Computed values

compound  case  method  remark  activation energy of the vacancy hop relative to Ta's own (barrier difference less binding) [eV]
amorphous TaC with one Ta atom replaced by Ag  site-averaged  RPBE on r2SCAN geometries  not checked against measurements; a learned potential made the glass; some hops differ from the host atom's; only 1 site gave a value; sites were chosen for an easy hop of the host's atom  -0.38